First-principles data

non-crystalline HfO2 with 6.7 surface OH groups per square nanometer, reaction O-H* + Hf(NMe2)4 → O-Hf(NMe2)3* + HNMe2 (Hf(NMe2)4 = tetrakis(dimethylamido)hafnium) at a full inhibitor layer of phenylphosphonic acid (bound by PhPO3H2 + OH* → PC6H5O3* + H* + H2O; 3.3 per nm²), less one molecule per cell,, 1.19 nm² periodic slab, gas held at 10 Pa
functional: transition-state theory on optB88-vdW//r²SCAN+rVV10
remark: not checked against measurements; one patch of a glass that a learned potential made; with estimated vibrations
log10 of the site-normalized net reaction rate in s⁻¹ at 150 °C, with competing channels neglected: 1.9
log10 of the site-normalized net reaction rate in s⁻¹ at 250 °C, with competing channels neglected: 0.5
log10 of the site-normalized net reaction rate in s⁻¹ at 350 °C, with competing channels neglected: -0.4

pristine W(110), reaction [C4H10O3P]H* + MoF6 → [C4H10O3P]MoF5* + HF at a full inhibitor layer of butylphosphonic acid (bound by BuPO3H2 → PC4H10O3* + ½ H2; 5.4 per nm²), 1.48 nm² surface unit cell
functional: optB88-vdW//r²SCAN+rVV10
remark: not checked against measurements; an unconfirmed saddle; its electronic state is in doubt; the adsorbed precursor is ionized, so this holds only at about one per cell
E_TS − E_IS, with the adsorbed state as initial state (IS): 1.17 eV

bare TiN(100), reaction [C6H6N]* + WCl5 → Cl* + [C6H6N]WCl4 at a full inhibitor layer of aniline (bound by aniline → C6H6N* + ½ H2; 4.5 per nm²), 1.78 nm² cell, gas at 10 Pa
functional: transition-state theory on optB88-vdW//r²SCAN+rVV10
remark: not checked against measurements; from a constrained structure, not a true saddle; in the adsorbed product the ligand only bridges to the surface; the top may be a constrained point on the way into the layer; with estimated vibrations
base-10 logarithm of the reverse rate coefficient in s⁻¹ at 400 °C: -7.9

pristine Cu(111), (cyclopentadienyl)tris(dimethylamido)hafnium adsorbed on a full inhibitor layer of butyltrihydroxysilane (bound by Si(nBu)(OH)3 → SiC4H11O3* + ½ H2; 5.4 per nm²), 1.48 nm² surface unit cell
functional: r²SCAN+rVV10
remark: the reference layer relaxed to a lower form
closest approach of the molecule's Hf to any inhibitor H atom: 3.19 angstrom
z-position of the precursor Hf relative to the top heavy atom of the undisturbed layer: 3.7 angstrom
net charge of the adsorbed molecule by Bader charge analysis: 0.01 e

bare Mo(110), MoO2Cl2 adsorbed on a full inhibitor layer of CF3C2H4SH (bound by CF3C2H4SH → C3H4SF3* + ½ H2; 5.9 per nm²), 1.54 nm² cell
functional: r²SCAN+rVV10
remark: it binds more strongly between the inhibitors
closest approach of the molecule's O to any inhibitor F atom: 2.91 angstrom
z-position of the precursor Mo relative to the top heavy atom of the undisturbed layer: 2.4 angstrom
net charge of the adsorbed molecule by Bader charge analysis: 0.01 e

non-crystalline SiO2 with 4.1 surface OH groups per square nanometer, reaction [C8H18O3P]* + Mo(CO)6 → [C8H18O3P]Mo(CO)5* + CO at a full inhibitor layer of octylphosphonic acid (bound by OctPO3H2 + OH* → PC8H18O3* + H2O; 4.1 per nm²), less one molecule per cell,, 1.45 nm² surface unit cell
functional: r²SCAN+rVV10
remark: not checked against measurements; an unconfirmed saddle; one patch of a glass that a learned potential made; the reference layer relaxed to a lower form; the slab has a lower form
apparent activation energy relative to the separated reactants: 1.38 eV
E_TS − E_IS, with the adsorbed state as initial state (IS): 1.86 eV

native oxide of molybdenum, modeled as amorphous MoO3 with 4.1 OH per nm², reaction O-H* + Hf(NMe2)4 → O-Hf(NMe2)3* + HNMe2 (Hf(NMe2)4 = tetrakis(dimethylamido)hafnium) at a full inhibitor layer of bis(dimethylamino)dimethylsilane (bound by SiMe2(NMe2)2 + H* → SiC4H12N* + C2H7N; 2.0 per nm²), less one molecule per cell,, 1.46 nm² periodic slab, gas held at 10 Pa
functional: transition-state theory on optB88-vdW//r²SCAN+rVV10
remark: not checked against measurements; from a constrained structure, not a true saddle; its electronic state is in doubt; one patch of a glass that a learned potential made; with estimated vibrations
log10 of the site-normalized net reaction rate in s⁻¹ at 150 °C, with competing channels neglected: 4.1
log10 of the site-normalized net reaction rate in s⁻¹ at 250 °C, with competing channels neglected: 4.1
log10 of the site-normalized net reaction rate in s⁻¹ at 350 °C, with competing channels neglected: 4.0

non-crystalline Si3N4 with 4.3 surface NH2 and 4.3 surface NH per square nanometer, reaction [C2H4S2]H* + Hf(NMe2)4 → [C2H4S2]Hf(NMe2)3* + HNMe2 (Hf(NMe2)4 = tetrakis(dimethylamido)hafnium) at a full inhibitor layer of 1,2-ethanedithiol (bound by ethanedithiol + NH2* → C2H5S2* + NH3; 3.4 per nm²), 1.16 nm² periodic slab, gas held at 10 Pa
functional: transition-state theory on optB88-vdW//r²SCAN+rVV10
remark: not checked against measurements; its edge-sharing tetrahedra may be unusually reactive; one patch of a glass that a learned potential made; the reference layer relaxed to a lower form; the slab has a lower form; the top may be a constrained point on the way into the layer; with estimated vibrations
Arrhenius activation energy of the surface reaction starting from the adsorbed state at 250 °C: 0.21 eV
log10(k/s⁻¹) from the adsorbed state at 250 °C: 11.0
base-10 logarithm of the reverse rate coefficient in s⁻¹ at 250 °C: 5.7
base-10 logarithm of the reactive sticking coefficient, 250 °C: -0.1

pristine Ru(10-10), reaction HfCl4 → HfCl3* + Cl* at a full inhibitor layer of aniline (bound by aniline → C6H6N* + ½ H2; 3.3 per nm²), less one molecule per cell,, 0.92 nm² surface unit cell
functional: r²SCAN+rVV10
remark: r2SCAN+rVV10's magnetism here may be an artefact
Bader charge on the reacting Hf atom in the transition state: 2.39 e
Bader charge on the reacting Cl atom in the transition state: -0.62 e

a-Al2O3/O-Mo(PhEt)(PhEt·H)* with 7.2 OH nm⁻², formed via O-H* + Mo(PhEt)2 → O-Mo(PhEt)(PhEt·H)*, reaction Mo(PhEt)(PhEt·H)* + H2 → MoH(PhEt)* + PhEt·H2, 2.22 nm² periodic slab, gas held at 10 Pa
functional: transition-state theory on optB88-vdW//r²SCAN+rVV10
remark: not checked against measurements; a lower path may exist; a spin crossing wasn't calculated; a structure isn't fully relaxed; an unconfirmed saddle; its electronic state is in doubt; one patch of a glass that a learned potential made; the saddle may be that of another motion; the slab has a lower form; with estimated vibrations
log10 of the site-normalized net reaction rate in s⁻¹ at 150 °C, with competing channels neglected: -15.8
log10 of the site-normalized net reaction rate in s⁻¹ at 250 °C, with competing channels neglected: -11.1
log10 of the site-normalized net reaction rate in s⁻¹ at 350 °C, with competing channels neglected: -8.0
log10 of the site-normalized net reaction rate in s⁻¹ at 450 °C, with competing channels neglected: -5.8

pristine Pt(111), reaction Ru(acac)3 → Ru(acac)2* + acac* (Ru(acac)3 = tris(acetylacetonato)ruthenium), 1.67 nm² periodic slab, gas held at 10 Pa
functional: transition-state theory on optB88-vdW//r²SCAN+rVV10
remark: r2SCAN+rVV10 missed its lab check on sticking probabilities; a higher saddle may lie on the way; a structure isn't fully relaxed; its electronic state is in doubt; the saddle may be that of another motion
base-10 logarithm of the reverse rate coefficient in s⁻¹ at 250 °C: 5.1